| compound | theory | remark | result |
|---|---|---|---|
| Langmuir–Hinshelwood step Al(N(CH3)2)2* + TiF4* → Al(N(CH3)2)2F* + TiF3* on the Al-terminated Al3Ti(110) slab | rev-vdW-DF2 | - | Ti-F bond length in the transition state (breaking bond) 2.60 Å; Al-F separation at the saddle point for the nascent bond 2.20 Å; magnitude of the TS imaginary frequency with the slab atoms held fixed 173 1/cm; net Bader charge of the adsorbate at the transition state -2.76 e; change in forward activation energy on including zero-point energy -0.01 eV |
| the reaction Ti(NH)F2* + H* → Ti(NH)F* + HF* on N/Ti-terminated TiN(100) | rev-vdW-DF2 | freeing the products takes more than this barrier; a reactant or product has no intact minimum | Ti-F bond length in the transition state (breaking bond) 3.07 Å; F-H separation at the saddle point for the nascent bond 0.99 Å; magnitude of the TS imaginary frequency with the slab atoms held fixed 82 1/cm; net Bader charge of the adsorbate at the transition state -0.36 e; change in forward activation energy on including zero-point energy 0.08 eV |
| reaction TiF4* + Si* → TiF3* + SiF* on Si-terminated C54-TiSi2(111) | rev-vdW-DF2 | the saddle is only one stage's, and another may be higher; DFT didn't follow the whole path | Ti-F bond length in the transition state (breaking bond) 1.89 Å; F-Si separation at the saddle point for the nascent bond 2.26 Å; magnitude of the TS imaginary frequency with the slab atoms held fixed 107 1/cm; net Bader charge of the adsorbate at the transition state -0.30 e; change in forward activation energy on including zero-point energy -0.02 eV |
| Al(CH3)2Cl* + TiF4* ⟶ Al(CH3)2ClF* + TiF3* step at the Al-terminated γ-TiAl (110) slab | rev-vdW-DF2 | a much lower path may exist | Ti-F bond length in the transition state (breaking bond) 2.27 Å; Al-F separation at the saddle point for the nascent bond 2.02 Å; magnitude of the TS imaginary frequency with the slab atoms held fixed 58 1/cm; net Bader charge of the adsorbate at the transition state -1.50 e; change in forward activation energy on including zero-point energy 0.00 eV |